Within r2SCAN meta-GGA, Ca<sub>2</sub>YNi [#63] is found to have a spin polarisation of the current, negative for the minority spin of 0.00 %, a lowest plasma frequency of any direction of 2.42 eV, a highest plasma frequency of any direction of 3.05 eV, a resistivity times mean free path of 23.1 10⁻¹⁶ Ω m², a resistivity times mean free path, along the best axis of 20.5 10⁻¹⁶ Ω m² and a resistivity times mean free path, along the worst axis of 29.0 10⁻¹⁶ Ω m².
Ti2IrCuGe2 [I-42d] was studied in r2SCAN meta-GGA, where its volume equals 16.5 Å³/atom.
WMoO<sub>6</sub> [#1] was studied in r²SCAN+U, where its density equals 5.86 g/cm³ and its energy above competing phases equals 3 meV/atom.
Within r²SCAN+U, NiTiGe<sub>2</sub>O<sub>7</sub> [#1] is found to have a net magnetic moment of 0.00 μB/atom.
LaBr<sub>3</sub> [#148] (spin-restricted) was studied in r2SCAN meta-GGA, where its density equals 3.62 g/cm³. When LaBr3 (P63/m) is measured, the density is 5.057 g/cm³ (298 K).
Cu<sub>3</sub>Al<sub>13</sub>O<sub>26</sub>H<sub>10</sub> [#166] was studied in r2SCAN meta-GGA, where its hydrostatic piezoelectric coefficient equals 28.9 pC/N, its least principal strain coefficient in a field along the polar axis equals 2.6 pC/N, its largest piezoelectric shear coefficient equals 16.3 pC/N and its largest coupling of a shear thickness vibration equals 15.1 %.
LaAl3O6 [C2/m] (temperature: 300, mass of: Al, mass: 58.9) was studied in Boltzmann equation in r²SCAN, with Al's mass set to 58.9, where its mean lattice thermal conductivity at 300 K by the Boltzmann equation in r2SCAN, with one element's mass changed equals 12.78 W/(m K), its lattice thermal conductivity in its best direction at 300 K by the Boltzmann equation in r2SCAN, with one element's mass changed equals 14.43 W/(m K), its lattice thermal conductivity in its worst direction at 300 K by the Boltzmann equation in r2SCAN, with one element's mass changed equals 11.14 W/(m K), its ratio of the best direction's lattice thermal conductivity to the worst's at 300 K by the Boltzmann equation in r2SCAN, with one element's mass changed equals 1.30, its mean lattice thermal conductivity with one isotope of each element at 300 K by the Boltzmann equation in r2SCAN, with one element's mass changed equals 12.79 W/(m K) and its mean width of the phonons, as a share of their frequency, at 300 K by the Boltzmann equation in r2SCAN, with one element's mass changed equals 1.40 %.
Pb2GeTa4O13 [P1] was studied in r2SCAN meta-GGA, where its volume equals 14.8 Å³/atom.